Calculated properties

## Bi3 In4 S10 [P1̄], As-for-S substitution (As_S), site 2i at 0.37 0.52 0.9, in the growth that favours it most
r2SCAN with HSE06 band edges results
defect formation energy at mid-gap: 0.38 eV

## Ga2 P4 Sr3 [C2/c], La-for-Sr substitution (La_Sr), site 4e at 0 0.1 0.25, in the growth that favours it most
r2SCAN with HSE06 band edges results
defect formation energy at mid-gap: 0.56 eV

## normal spinel Mg₂TiO₄, native Mg interstitial (Mgᵢ), in the growth that favours it most
r2SCAN with HSE06 band edges results
remark: further charges may be stable
defect formation energy at mid-gap: 1.69 eV

## RuAsP [Pmn21], interstitial H, in the growth that favours it most
r2SCAN with HSE06 band edges results
remark: further charges may be stable
defect formation energy at mid-gap: 1.32 eV

## β-MgSO₄, Li interstitial (Liᵢ), in the growth that favours it most
r2SCAN with HSE06 band edges results
remark: further charges may be stable
defect formation energy at mid-gap: 0.96 eV

## Mg1 O7 S2 [P1̄], N-for-O substitution (N_O), site 2i at 0.22 0.52 0.86, in the growth that favours it most
r2SCAN with HSE06 band edges results
defect formation energy at mid-gap: 2.10 eV

## Ba3 N2 Sb2 Sr3 [P6₃/mmc], Pr-for-Sr substitution (Pr_Sr), in the growth that favours it most
r2SCAN+rVV10 with HSE06 band edges results
defect formation energy at mid-gap: 0.44 eV

## Al1 Hf2 Pd2 Sb1 [I4̄2d], Pd monovacancy (V_Pd), in the growth that favours it most
r2SCAN with HSE06 band edges results
defect formation energy at mid-gap: 1.96 eV